{"formula": "the reaction Si2H6* → SiH3SiH2* + H* on Si-terminated CoSi2(111) precovered with 0.7 iPr-dad per nm²", "case": "1.49 nm² cell, iPr-dad: 1,4-diisopropyl-1,4-diazabutadiene", "xc": "optB88-vdW//rev-vdW-DF2", "remark": "not checked against measurements", "reaction energy with each species adsorbed separately [eV]": -0.86}
{"formula": "the reaction SiClI3* → SiI3* + Cl* on Si-terminated Mo5Si3(110)", "xc": "r2SCAN+rVV10//rev-vdW-DF2", "remark": "not checked against measurements", "reaction energy with each species adsorbed separately [eV]": -0.22}
{"formula": "decomposition of adsorbed CCHCHCO to adsorbed CHCHC and adsorbed CO on the Ir(100) surface", "xc": "RPBE//rev-vdW-DF2", "remark": "not checked against measurements", "reaction energy with each species adsorbed separately [eV]": -0.80}
{"formula": "amorphous SiBCN with 8% H (modelled as Si28B24N54C8H10)", "case": "reaction B-C + CH3OH → B-OCH3 + H-C of one molecule with one B-C bond, at one 1.65 Å bond picked for a low transition state, with the attacked B bonded to 2 N and 1 C, and the leaving C to 3 B and 1 Si at angles of 103°, 113° and 117° to the bond", "xc": "r2SCAN+rVV10", "remark": "this method missed its lab check on reaction energies; the glass is a bond-switching model; this glass's gap and easiest reactions may be those of defects", "reaction energy relative to the gas-phase molecule and the pristine glass (negative = exothermic) [eV]": -1.20}
{"formula": "surface reaction Mo(CO)₂* → Mo(CO)* + CO* on tetragonal MoSi₂(110) (Mo/Si termination)", "xc": "optB88-vdW//rev-vdW-DF2", "remark": "this method puts whole depositions too far uphill", "reaction energy with each species adsorbed separately [eV]": 0.37}
{"formula": "otherwise clean GaN(101̄0) under +1.5% in-plane strain", "case": "reaction H* + H* → H2(g) (recombinative desorption) at two bonded surface atoms (Ga-H and N-H), 1.35 nm² cell", "xc": "ωB97M-V//r2SCAN+rVV10", "remark": "not checked against measurements", "reaction energy ΔEr to the isolated products [eV]": 1.99, "energy of reaction to the adsorbed products (desorption not included) [eV]": 1.82, "E_des of the gaseous product [eV]": 0.17}
{"formula": "the reaction CH3F* → CH3* + F* on Al/Ru-terminated RuAl(110)", "xc": "RPBE//rev-vdW-DF2", "remark": "not checked against measurements", "reaction energy with each species adsorbed separately [eV]": -1.03}
{"formula": "reaction HCOOH* → HCO* + OH* on Rh(111) precovered with 1.9 (MeCp) per nm²", "case": "1.57 nm² cell", "xc": "RPBE//rev-vdW-DF2", "remark": "not checked against measurements", "reaction energy with each species adsorbed separately [eV]": 0.15}
{"formula": "the reaction C2H5* → CH3CH* + H* on Hf/N-terminated HfN(100)", "xc": "rev-vdW-DF2", "remark": "not checked against measurements", "reaction energy with each species adsorbed separately [eV]": 0.85}
{"formula": "amorphous-phase InGaZnO₄", "case": "reaction Ga-O + CH3OH → Ga-OCH3 + H-O of one molecule with one Ga-O bond, at one 1.84 Å bond picked for a low transition state, with the attacked Ga bonded to 4 O, and the leaving O to 3 Ga at angles of 114° and 152° to the bond", "xc": "r2SCAN on r2SCAN+rVV10 geometries", "remark": "the same calculation in r2SCAN+rVV10 missed its lab check on reaction energies; a learned potential made the glass; other bonds change too; the search is unsure in glasses with a metal; the attacked bond doesn't fully break", "reaction energy relative to the gas-phase molecule and the pristine glass (negative = exothermic) [eV]": 1.03}
{"formula": "glassy SiO₂ of low density", "case": "reaction Si-O + NH3 → Si-NH2 + H-O of one molecule with one Si-O bond, at one 1.61 Å bond picked as typical, with the attacked Si bonded to 4 O, and the leaving O to 2 Si at an angle of 146° to the bond", "xc": "r2SCAN+rVV10", "remark": "this method missed its lab check on reaction energies; the glass is a bond-switching model", "reaction energy relative to the gas-phase molecule and the pristine glass (negative = exothermic) [eV]": 0.96}
{"formula": "dissociation step *COH → *OH + *C on the Al-terminated (101̄1) facet of Ni₂Al₃", "xc": "rev-vdW-DF2", "remark": "not checked against measurements", "reaction energy with each species adsorbed separately [eV]": -2.29}
{"formula": "surface reaction Si₂H₆_ads → SiH₃SiH₂_ads + H_ads on Mo(321) with 10.8 × 10¹⁴ cm⁻² of preadsorbed F", "case": "1.11 nm² cell", "xc": "RPBE//rev-vdW-DF2", "remark": "not checked against measurements; an adsorbate has partly split; an adsorbed state may be short-lived; it may split as it lands", "reaction energy with each species adsorbed separately [eV]": -0.42}
{"formula": "W(C₂H₅)Cl₅ + H → WCl₅ + C₂H₆ reaction with all species adsorbed on W(110)", "xc": "RPBE//rev-vdW-DF2", "remark": "this method puts whole depositions too far uphill", "reaction energy with each species adsorbed separately [eV]": -2.49}
{"formula": "otherwise clean GaSb(110)", "case": "reaction C(CH3)3* → H* + CH2C(CH3)2(g) (β-hydride elimination; the group's β H atom goes to a surface Sb atom that is bonded to its site) at two bonded surface atoms (Ga-C(CH3)3 and bare Sb), 1.58 nm² cell", "xc": "RPBE//r2SCAN+rVV10", "remark": "not checked against measurements", "reaction energy ΔEr to the isolated products [eV]": 0.45, "energy of reaction to the adsorbed products (desorption not included) [eV]": 1.25, "E_des of the gaseous product [eV]": -0.79}
{"formula": "surface reaction of adsorbed Al(C₂H₅)₃I with adsorbed Cu, giving adsorbed Al(C₂H₅)₂I and Cu(C₂H₅), on the mixed Al/Cu-terminated (001) face of η2-CuAl with axes ordered b < c < a", "xc": "optB88-vdW//rev-vdW-DF2", "remark": "this method puts whole depositions too far uphill", "reaction energy with each species adsorbed separately [eV]": -0.71}
{"formula": "Si₀.₅Ge₀.₅(100)-(2×1):H (one H per dimer atom)", "case": "etch step (*Ge)GeH3 + *Ge-H → *Ge + *Ge + GeH4(g) (GeH4 leaving, with a neighbour's H; once the site has reacted with 2 H2), 1.22 nm² cell", "xc": "HSE06-D3(BJ)//r2SCAN+rVV10 with a ωB97M-V cluster correction", "remark": "not checked against measurements; may include the relief of strain in an etched pit; one random arrangement of the alloy", "ΔEr with products still adsorbed [eV]": 1.45}
{"formula": "elementary step AlCl₃* + * → AlCl₂* + Cl* on NiAl(100) with Al termination", "xc": "rev-vdW-DF2", "remark": "this method puts whole depositions too far uphill", "reaction energy with each species adsorbed separately [eV]": -0.01}
{"formula": "amorphous Si3N4 with 4.3 NH2 and 4.3 NH per nm²", "case": "etch step (*N)SiF3 + HF(g) + H2O(g) → *NH + H2O(g) + SiF4(g) (HF breaking the last Si-N back bond, with H2O as the proton's relay; once the site has reacted with 2 HF), at the Si that starts bonded to F at 1.58, F at 1.58, F at 1.58 and N at 1.67 Å, whose 1.67 Å bond breaks, 1.16 nm² cell", "xc": "rev-vdW-DF2//r2SCAN+rVV10", "remark": "not checked against measurements; its edge-sharing tetrahedra may be unusually reactive; one patch of a glass that a learned potential made; one site of one small amorphous model; the surface is metastable, as it has a lower form", "E(separated products) − E(separated reactants) [eV]": -0.11, "relative energy of the adsorbed product state (separated reactants = 0) [eV]": -0.87, "energy required to desorb both gaseous products [eV]": 0.76}
{"formula": "the reaction SiH4* → SiH3* + H* on Ru(10-15) precovered with 5.9 Si per nm²", "case": "1.35 nm² cell", "xc": "RPBE//rev-vdW-DF2", "remark": "not checked against measurements; it may split as it lands", "reaction energy with each species adsorbed separately [eV]": -1.00}
{"formula": "reaction AlH(CH3)2* → AlH(CH3)* + CH3* on Al-terminated θ-CuAl2(001) precovered with 1.1 iPr-amd per nm²", "case": "1.83 nm² cell, iPr-amd: N,N'-diisopropylacetamidinate", "xc": "r2SCAN+rVV10//rev-vdW-DF2", "remark": "this method puts whole depositions too far uphill", "reaction energy with each species adsorbed separately [eV]": 0.02}
{"formula": "bare InAs(110)", "case": "reaction Te (adatom) + As (top layer) → Te (top layer) + As (adatom) (an adatom's exchange into the top layer), 1.57 nm² cell", "xc": "rev-vdW-DF2//r2SCAN+rVV10", "remark": "not checked against measurements", "energy change of the reaction [eV]": 0.06}
{"formula": "F-terminated m-HfO₂(1̄11) (18.3 F nm⁻²)", "case": "ligand transfer F* + HBr → Br* + HF, which hands Br to a top Hf atom (originally bonded to 5 F and 3 O), 1.31 nm² cell", "xc": "ωB97M-V//r2SCAN+rVV10", "remark": "not checked against measurements; a surface atom is also pulled from its site; other bonds change too; the product has a lower form; the starting site has a lower form; the surface is metastable, as it has a lower form", "E_rxn, isolated reactants to isolated products [eV]": 1.13, "desorption energy (E_des) of the gas-phase product [eV]": 0.91}
{"formula": "SiH₃CH₃(ad) → SiH₂CH₃(ad) + H(ad) on Co/Si-terminated CoSi(100) precovered with 13.7 × 10¹⁴ Si atoms/cm²", "case": "1.17 nm² cell", "xc": "rev-vdW-DF2", "remark": "not checked against measurements", "reaction energy with each species adsorbed separately [eV]": -1.00}